{"compound": "Na2Ca3Si3O10", "space_group": "C2/c", "system": "(10-1) surface", "method": "DFT (r2SCAN)", "surface energy σ [J m⁻²]": 0.87}
{"compound": "Fe4Ti2O9", "space_group": "Cc", "system": "(11-1) surface", "method": "DFT (r2SCAN)", "surface energy σ [J m⁻²]": 1.11}
{"compound": "(10-11) hexagonal AlCO2Ti4 surface", "space_group": "P63/mmc", "method": "DFT (r2SCAN)", "surface energy σ [J m⁻²]": 1.88}
{"compound": "(011) monoclinic Au2CaSi surface", "space_group": "P21/c", "method": "DFT (r2SCAN)", "surface energy σ [J m⁻²]": 0.84}
{"compound": "(112) tetragonal Ga2SiTe surface", "space_group": "P-4m2", "method": "r²SCAN+rVV10", "surface energy σ [J m⁻²]": 0.80}
{"compound": "(100) orthorhombic CuPr3Si2 surface", "space_group": "Pnma", "method": "DFT (r2SCAN)", "surface energy σ [J m⁻²]": 1.04}
{"compound": "(31-2) alpha-silver antimony disulfide surface", "space_group": "C2/c", "method": "DFT (r2SCAN)", "surface energy σ [J m⁻²]": 0.29}
{"compound": "(100) monoclinic MoNb5 surface", "space_group": "C2/m", "method": "DFT (r2SCAN)", "surface energy σ [J m⁻²]": 2.64}
{"compound": "Rb2Pt(CN)4", "space_group": "P21/c", "system": "(100) surface", "method": "r²SCAN+rVV10", "surface energy σ [J m⁻²]": 0.23}
{"compound": "Mn4Fe2Ga3", "space_group": "I4/mmm", "system": "(109) surface", "method": "DFT (r2SCAN)", "surface energy σ [J m⁻²]": 1.33}
{"compound": "(110) A15 IrMo3 surface", "method": "DFT (PBEsol)", "surface energy σ [J m⁻²]": 3.23}
{"compound": "hexagonal NbSe (niobium monoselenide)", "space_group": "P-6m2", "system": "(21-30) surface", "method": "r²SCAN+rVV10", "surface energy σ [J m⁻²]": 0.76}